Simulation summary

In the lab, Sn2S3 (Pnma) shows an ionisation energy of 4.66 eV (single crystal, 300 K, XPS). HSE06 predicts that a (100) slab of Sn$_{2}$S$_{3}$ in P2$_{1}$/m (outermost layer Sn, subsurface S, from the bulk band edges) has an ionisation energy of 4.99 eV.
r2SCAN+rVV10 predicts that Sr2Bi2Se5 in P-3m1 has a computed monolayer band gap of 1.57 eV, a computed smallest direct gap of the isolated layer of 1.92 eV and a computed single-layer band gap including spin-orbit interaction of 1.00 eV.
r2SCAN gives a neutral Sb vacancy defect in Y$_{3}$SbO$_{7}$ in Cmcm (Sb-rich conditions) a formation enthalpy of 10.93 eV.
r2SCAN with HSE06 band edges gives Ba on the Zn site in BaZn$_{2}$(AsO$_{4}$)$_{2}$ in P2$_{1}$/c (Wyckoff position 4e at (0.43, 0.08, 0.72)) a trap level E$_{t}$ − E$_{v}$ (+1/0) of 1.18 eV and a trap depth E$_{c}$ − E$_{t}$ (+1/0) of 4.02 eV.
r2SCAN gives Y$_{2}$GeO$_{5}$ in C2/c a formation energy per atom of -3.18 eV per atom.
r2SCAN with HSE06 band edges predicts that substitutional K on the Ba site in Ba$_{2}$Sc$_{2}$(B$_{2}$O$_{5}$)(BO$_{3}$)$_{2}$ in C2/c (remark: further charges may be stable) has a ZPL of the conduction-band-to-defect transition (initial charge state 0) of 4.14 eV, a relaxation energy for electron capture in charge state 0 of 1.40 eV, an average phonon energy ⟨ħω⟩ for electron trapping at a defect of charge 0 of 85 meV, a Huang–Rhys factor S (lower bound, electron capture, q = 0) of 16.5, a classical NMP barrier (e⁻ capture, initial charge state 0) of 1.34 eV and a peak emission energy E$_{em}$ for electron capture at charge 0 (if radiative) of 2.74 eV.
r2SCAN with HSE06 band edges predicts that substitutional N on the O site in Y$_{6}$MoO$_{12}$ in R-3 (on the 18f position with (x, y, z) = (0.04, 0.18, 0.89)) has a number of unpaired electrons in the +3 charge state of 2, a number of unpaired electrons in the +2 charge state of 1, a number of unpaired electrons in the +1 charge state of 0.00 and a number of unpaired electrons in the -1 charge state of 0.00.
DD-RSH-CAM gives a S vacancy defect in BiPS$_{4}$ in Ibca (on the 16f position with (x, y, z) = (0.1, 0.11, 0.5)) (remark: further charges may be stable) a trap level E$_{t}$ − E$_{v}$ (+2/0) of 1.43 eV and a trap depth E$_{c}$ − E$_{t}$ (+2/0) of 1.09 eV.